Simulation summary

Compound; Space group; Theory; Remark; E_f [eV/atom]
InSc2Te; R3m, no. 160; r²SCAN; -; -0.75
Hf3Cu4SiGe; P-6; HSE06; doubtful: it includes the strain energy of another functional's geometry; -0.49
ClRuTe; P1, no. 1; r²SCAN+rVV10; -; -0.34
Cr3NNi; P-4m2, no. 115; OFR2; -; -0.13
Ga4B3As7; R3m; PET-OMAD-S (machine-learned potential); -; 0.01
MoWZr; Imma, no. 74; LAK; doubtful: it includes the strain energy of another functional's geometry; -0.11
Lu2SSe2; C2, no. 5; HSE06; -; -2.10
filled β-cristobalite-type CsTaN2; Fd-3m; optB88-vdW; -; -1.42